r2SCAN+rVV10 run on γ′-vanadium pentoxide [Pnma, orthorhombic] finished: modulus of elasticity in shear = 24 GPa, tensile modulus = 60 GPa
r2SCAN+U+rVV10 run on triclinic Cu9O10 [P-1, triclinic] finished: modulus of elasticity in shear = 34 GPa, tensile modulus = 91 GPa